Calculated properties

PBE0-D3(BJ) run on gas-phase reaction AsBr3 → AsBr2 + Br finished: As-Br bond length to the leaving ligand in the reactant = 2.331 Å, overall Wiberg-Mayer bond order between the leaving ligand and the rest of the complex = 0.95, compliance-based force constant of the bond that breaks = 186 N/m, Bader fragment charge of the leaving ligand before dissociation = -0.35 e, unrelaxed electronic dissociation energy = 265 kJ mol⁻¹